DFT results

* ordered PdAl0.25Ga0.75 in Im-3m: MACE-MPA-0 (machine-learned potential) polycrystalline transverse sound velocity 1.381 km s⁻¹, elastic-constant Debye temperature TD 190.7 K
* TiZn3 in P4/mmm: PBEsol (remark: doubtful) Fermi velocity averaged over the Fermi surface 4.922 10⁵ m/s
* antimony phosphate in Cmcm: GW (G₀W₀@PBEsol) computed minimum direct band gap 5.551 eV
* VMnGa in I4mm: HSE06 (remark: without LO-TO splitting) top zone-centre optical mode 401 cm-1
* LuZnGa2 in P4/mmm: mBEEF DOS near EF (about ±0.2 eV) 0.259 states/eV per atom, Fermi velocity averaged over the Fermi surface 9.720 10⁵ m/s
* Hf2TaS2Se4 in P3m1: r²SCAN+D3(BJ) volumetric mass density 7.315 g cm⁻³, average distance from each atom to its closest neighbor 2.585 Å, lattice parameter a 3.625 Å, length of lattice vector c 18.31 Å, average of the 6 shortest interatomic distances from the Ta site 2.568 Å
* LiYAl4 in P-3m1: r²SCAN phonon-limited basal-plane resistivity at 300 K 27.92 μΩ cm, ρph(300 K) along c 44.39 μΩ cm, λ 0.365, electron MFP at 300 K 6.651 nm
* TiRhCuGa in F-43m: revTPSS DOS near EF (about ±0.2 eV) 0.800 states/eV per atom, Fermi velocity averaged over the Fermi surface 2.842 10⁵ m/s
* BaMgSO in Cmcm: HSE06 effective mass of electrons 0.49 m0
* W4V2CN5 in P3m1: PET-OMAD-S (machine-learned potential) Voigt–Reuss–Hill shear modulus 179.8 GPa, isotropic Young's modulus in the Voigt–Reuss–Hill (VRH) scheme 459.6 GPa, elastic modulus C11 578.8 GPa, elastic modulus C12 240.6 GPa, elastic modulus C13 219.3 GPa, elastic modulus C33 587.7 GPa
* Sn4ZnPbS2Te4 in Cm: r²SCAN minimum optical phonon frequency ω_min at the Γ point (imaginary modes negative) 30.77 cm-1
* Sb2S2Se in R-3m: LDA (remark: doubtful: it relaxed to a cell whose proportions differ from the given one's by over 8%) elastic modulus C44 43.97 GPa, Voigt-Reuss-Hill Poisson ratio ν_VRH 0.240
* ordered K0.25Rb0.75AgSe in I4mm: r²SCAN hole effective mass mh* harmonically averaged over directions 0.869 m0, maximum zone-centre vibrational frequency of the computational cell 141.5 cm-1, excess enthalpy over a mechanical mixture of P4/nmm KAgSe and P4/nmm RbAgSe 1.770 meV per atom
* ZnInAlSe4 in I-4: LDA elastic-constant Debye temperature TD 245.1 K
* K3Au2I in P4/mmm: SevenNet-0 (machine-learned potential) elastic modulus C44 6.44 GPa, Voigt-Reuss-Hill Poisson ratio ν_VRH 0.284, longitudinal acoustic velocity (polycrystalline average) 2.216 km s⁻¹, polycrystalline transverse sound velocity 1.217 km s⁻¹, elastic-constant Debye temperature TD 122.9 K
* CsCuS in Cmcm: PET-OMat-S (machine-learned potential) ΔEf -0.79 eV/atom